Computed values

Q: What does vdW-DF give for the (100) surface of LaScTiIr<sub>2</sub> (#119) (8.5 Å thin film) (remark: doubtful: it includes the strain energy of another functional's geometry)?
A: The surface energy per unit area is 1.5 J/m^2.

Q: What does MACE-MPA-0 (machine-learned potential) give for a neutral Al vacancy in Sr3TiAl2O9 (P-3m1) (45-atom cell, from the pure elements)?
A: The formation enthalpy is 11.4 eV.

Task: estimate the PET-MAD-S 1.6 (machine-learned potential) result for the (10-10) surface of Sc<sub>2</sub>Ir<sub>3</sub>Ga (#164) (7.6 Å thin film).
Answer: surface energy per unit area 2.3 J/m^2

Q: What does r2SCAN+SOC give for Sr3As2 (Immm)?
A: The computed bandgap is 0.4 eV.

Task: estimate the PBEsol result for MoMnGaC (#164).
Answer: DOS within ~0.2 eV of E<sub>F</sub> 0.445 states/eV per atom, degree of spin polarisation around E<sub>F</sub> -32.99 %, isotropic shear modulus μ (Hill approximation) 100.9 GPa, VRH Young's modulus 256.9 GPa, C<sub>11</sub> 300.4 GPa and C<sub>12</sub> 78.64 GPa

Task: estimate the PET-OMAD-S (machine-learned potential) result for a tin-on-zirconium substitution in ZrSi<sub>2</sub> (#15) (1 in every 10 substituted).
Answer: substitution energy E<sub>sub</sub> 4.8 eV

Task: estimate the HSE06 result for the (010) surface of CdZn3S3Te (Cm) (4.0 Å film).
Answer: average nearest-neighbor distance ⟨d<sub>NN</sub>⟩ 2.327 Å, slab thickness d between the centres of the outermost atoms 3.484 Å and minimum interatomic distance 2.261 Å

Task: estimate the r2SCAN result for a neutral nitrogen interstitial defect in Ni<sub>3</sub>Sb (#223) (32-atom supercell, Ni-rich conditions).
Answer: formation enthalpy 1.5 eV